{"compound": "VHf2NbO8", "space_group": "I-4", "method": "TPSS", "net magnetic moment [μB/atom]": 0.17}
{"compound": "SrTi2HfO6", "space_group": "R32", "system": "at 1.5 GPa", "method": "r2SCAN", "net magnetic moment [μB/atom]": 0.19}
{"compound": "CoB2O4F", "space_group": "P32", "method": "PBE+U", "net magnetic moment [μB/atom]": 0.25}
{"compound": "Co3Fe2Ni", "space_group": "Pmm2", "method": "PBE", "net magnetic moment [μB/atom]": 1.74}
{"compound": "filled skutterudite EuRu4P12", "method": "PBE+U", "net magnetic moment [μB/atom]": 0.41, "measured": "saturation moment per atom = 0.35 μB (filled skutterudite, single crystal, 2 K, near saturation at 0.3 T)"}
{"compound": "Cr2Cl3I3", "space_group": "Amm2", "method": "HSE03", "net magnetic moment [μB/atom]": 0.75}
{"compound": "CoAgIn5Sn", "space_group": "P4mm", "system": "at 1.5 GPa", "method": "PBEsol", "net magnetic moment [μB/atom]": 0.07}
{"compound": "MnFeIr3Ni3", "space_group": "P-4m2", "method": "TPSS", "net magnetic moment [μB/atom]": 0.80}
{"compound": "LaFe4Sn2", "space_group": "P42/mnm", "method": "PBE", "net magnetic moment [μB/atom]": 1.26}
{"compound": "CrMoN2", "space_group": "P-6m2", "system": "on the lattice of TiMoN2", "method": "LDA", "net magnetic moment [μB/atom]": 0.26}
{"compound": "Ba2CoAlF9", "space_group": "P21", "method": "r2SCAN", "net magnetic moment [μB/atom]": 0.23}
{"compound": "Ba3CaCr4O12", "space_group": "P1", "method": "r2SCAN", "net magnetic moment [μB/atom]": 0.40}
{"compound": "HfTiVTe6", "space_group": "P3m1", "method": "PBE+D3(BJ)", "net magnetic moment [μB/atom]": 0.13}
{"compound": "MnFePtPd", "space_group": "P4mm", "method": "PBE", "net magnetic moment [μB/atom]": 0.00}
{"compound": "RuTaO4", "space_group": "Cmmm", "method": "LDA (VWN)", "net magnetic moment [μB/atom]": 0.12}
{"compound": "YVSe2Te2", "space_group": "P-6m2", "method": "PBE+D3(BJ)", "net magnetic moment [μB/atom]": 0.00}
{"compound": "VSnPtSe6", "space_group": "P3m1", "system": "+1.5% uniaxial strain along [11-20], other dimensions held", "method": "LDA", "net magnetic moment [μB/atom]": 0.14}
{"compound": "V6GaSi", "space_group": "Pm-3", "method": "AM05", "net magnetic moment [μB/atom]": 0.15}
{"compound": "VSe2 (vanadium(IV) selenide)", "system": "nanosheet", "method": "PBEsol", "remark": "doubtful", "net magnetic moment [μB/atom]": 0.08}
{"compound": "TaNb2MoCo8", "space_group": "P3m1", "method": "r²SCAN+rVV10", "net magnetic moment [μB/atom]": 1.18}
{"compound": "Ni (nickel)", "space_group": "Im-3m", "method": "r2SCAN", "net magnetic moment [μB/atom]": 0.65, "measured": "Ni (bcc, Im-3m): saturation moment per atom = 0.52 μB (film under 3.5 nm thick on GaAs(001))"}
{"compound": "NaEuZn2", "space_group": "P4/mmm", "system": "at 1 GPa", "method": "WC", "net magnetic moment [μB/atom]": 0.00}
{"compound": "FeGa2S4", "system": "sheet, +0.75% biaxial strain in its plane", "method": "PBEsol", "net magnetic moment [μB/atom]": 0.54}
{"compound": "Ba2FeSnO6", "space_group": "Cmmm", "method": "PBE", "net magnetic moment [μB/atom]": 0.39}